First-principles data

At the HSE06 level, a H–Si defect pair (Hᵢ–Si_Hf) in HfZrO₄ (hafnium zirconate) [Pc, no. 7] (polar orthorhombic phase, Hf and Zr in alternate (001) planes, charge 0, spin 1/2, about C1 symmetry, nucleus: O with 1 Si at 1.64 Å, 1 Hf at 2.21 Å and 1 Zr at 2.22 Å, 1.64 Å from the atom with the most spin) (remark: this charge is never the stable one) shows a ¹⁷O isotropic hyperfine coupling constant of -57.2 MHz, a ¹⁷O anisotropic hfi parameter (A∥ − a)/2 of -12.4 MHz, a Voronoi spin population of the atom of 0.072 electrons, an integrated s spin density inside the atomic PAW sphere of 0.007 electrons and a spin-up minus spin-down p occupation in the atom's PAW sphere of 0.056 electrons.
At the rev-vdW-DF2//r²SCAN+rVV10 level, the etch step (*CH2)(*O)2SiF + H(g) → (*CH2)(*O)SiHF + *O• (H• breaking the Si-O back bond, from the Si side; CH2 in place of one of the site's O neighbours) on SiO₂(101) surface in the α-cristobalite phase with a silanol number of 4.9 OH/nm² (single silanols) (supercell cross-section 1.63 nm²) (remark: r2SCAN+rVV10 missed its lab check on barriers; a lower path may exist; semilocal DFT tends to lower or remove radicals' barriers; the saddle may be that of another motion) shows a barrier height ΔE‡ above the adsorbed pre-reaction complex of 1.97 eV, an energy of the transition state with respect to the infinitely separated reactants of 1.89 eV, a reverse barrier of 0.06 eV and an overall forward barrier (maximum energy rise between any two states in reaction order) of 1.97 eV.
According to r2SCAN, a Zn atom (bonded to 5 O; to 4 O without the defect; 2.68 Å from the defect) at interstitial H (charge -1; as a hydroxyl; nearest metals Zn at 2.4 Å, Zn at 2.7 Å, Zn at 2.7 Å, In at 2.8 Å and In at 2.9 Å) in amorphous InZnO_x (In/Zn = 1/3) (remark: such values missed their lab check; a learned potential made the glass; it may ionize in a larger cell; metals trap two of the electrons, and in HSE06 such forms are almost never as stable as charge +1; includes a lasting rearrangement of the glass) has a ⁶⁷Zn C_Q of 20.7 MHz and an asymmetry parameter η of the electric field gradient tensor of 0.36.
At the PBEsol level, polar orthorhombic HfO₂ (space group 29) with cation-site Gd at 6.25% and compensating O vacancies on 1.56% of the O sublattice ((001) epitaxial film, biaxial strain of +2%, alloy modelled by one Hf₃₀Gd₂O₆₃ SQS, spatially uniform switching via a tetragonal structure) (remark: not checked against measurements; the tetragonal structure is distorted) shows a polarisation switching barrier of 49.6 meV per formula unit, a total energy change on polarization reversal with the dopant configuration frozen of 18.6 meV per formula unit and a spontaneous polarization P_s (half the switched charge along c) of 42.6 μC/cm².
According to r²SCAN+rVV10//rev-vdW-DF2, SiH₃SiH₂/NbSi₂(10-12) (Si-terminated, Si precoverage 13.7 nm⁻²) (cell cross-section 1.53 nm^2) (remark: the same calculation in rev-vdW-DF2 missed its lab check on clean surfaces; an adsorbed state may be short-lived; the layer has a lower arrangement that the search missed; the clean surface was searched harder than the layer) has a change in adsorption energy relative to the clean surface (positive = weaker binding) of 0.67 eV.
At the LAK with a full core hole on r²SCAN geometries level, an O atom (of a hydroxyl; neighbours Zn at 2.03 Å (which has 4 O), Ga at 2.09 Å (5 O), Zn at 2.09 Å (4 O); H at 0.973 Å; 0.97 Å from the defect) at interstitial H (charge +1; as a hydroxyl; nearest metals Ga at 2.3 Å, Zn at 2.5 Å, Zn at 2.5 Å, Ga at 2.9 Å and Ga at 3.1 Å) in amorphous GaZnO_x (Ga/Zn = 2/1) (1 eV broadening, energies calibrated against the measured ZnO peak) (remark: not checked against measurements; a learned potential made the glass) shows an absolute height of the 1st of 3 peaks in the oxygen K-edge absorption spectrum of 1.68 Mb, an O K-edge absorption cross section at the 2nd of 3 peaks of 0.98 Mb and an O K-edge NEXAFS cross section at the 3rd of 3 maxima of 0.52 Mb.
At the r2SCAN level, an O atom (bonded to 1 In, 1 Ga and 2 Zn; 3.18 Å from the defect) at two interstitial H from a split H2 (charge 0; as one H on metal and a hydroxyl; the metals nearest to either H are In at 1.9 Å, Zn at 2.4 Å, Zn at 2.4 Å, Zn at 2.5 Å and Zn at 2.5 Å) in amorphous indium gallium zinc oxide with an atomic ratio of In:Ga:Zn = 2:1:2 (remark: such values missed their lab check; a learned potential made the glass) shows a C_Q (e²qQ/h) of ¹⁷O of 2.48 MHz and an asymmetry parameter η of the electric field gradient tensor of 0.62.
At the r²SCAN+rVV10 level, the ligand transfer F* + Al(NMe2)3 → NMe2* + AlF(NMe2)2, which hands NMe2 to a top La atom (originally bonded to 9 F) on (0001) facet of LaF₃ (1.33 nm^2 surface supercell) (remark: not checked against measurements) shows an adsorption energy before reaction (negative if bound) of -2.19 eV, a ΔE_r from isolated reactants to desorbed products of 0.64 eV, a reaction energy with products still adsorbed, relative to the separated reactants of -0.34 eV and a product desorption energy of 0.98 eV.
According to LAK ΔSCF on r²SCAN geometries, an O atom (neighbours Zn at 1.89 Å (which has 3 O), Zn at 1.96 Å (4 O), Zn at 2.00 Å (4 O), Zn at 2.10 Å (4 O); 2.46 Å from the defect) at an O vacancy (charge +2; the missing O was bonded to 1 In, 1 Ga and 2 Zn; nearest metals Ga at 1.9 Å, Zn at 2.3 Å, Zn at 2.3 Å, In at 2.8 Å and Zn at 3.4 Å) in amorphous In-Ga-Zn oxide (In:Ga:Zn = 1:3:2) (remark: not checked against measurements; a learned potential made the glass; without the cell's charged background, about 0.2 eV higher per unit of positive charge) has a core-electron binding energy shift ΔCEBE of O 1s from the O mean in the defect-free film of -0.03 eV.
According to rev-vdW-DF2, the Rh(acac)3 adsorbate on the (211) face of Rh bearing an adlayer of 5.6 aluminum atoms per square nanometer (1.78 nm² cell, acac: acetylacetonate) has a minimum adsorbate–surface C–Rh distance of 2.15 Å, a minimum adsorbate–surface O–Al distance of 1.83 Å, a minimum adsorbate–surface H–Rh distance of 2.00 Å, a max. C-C bond length (adsorbate) of 1.51 Å, a largest Rh-O bond length inside the adsorbate of 2.09 Å and a largest C-O bond length inside the adsorbate of 1.44 Å.
At the r2SCAN level, B diffusion along the coincident-site Mo(110)/TiN(111) heterointerface (Ti-terminated TiN) (14:13 surface unit cells, twist angle 0.8°, in-plane strain in TiN of 0.2% and -2.7%) (remark: this method missed its lab check; an idealized interface) shows an energy barrier for interstitial boron migration parallel to [-111] of 2.25 eV and an energy barrier for interstitial boron migration parallel to [1-12] of 2.25 eV.
According to r²SCAN+rVV10, the band of the Si-H stretch of SiH bonded to Ge and two Si (one mode per cell) beside the reacting site before the step GeH4(g) → GeH3* + H* (at two bonded surface atoms (bare Ge and bare Ge)) on Si(110) slab with H atoms on the remaining surface sites (supercell cross-section 1.3 nm²) (remark: not checked against measurements) has an absolute IR intensity A per cell (E-field perpendicular to the surface) of 10 km/mol.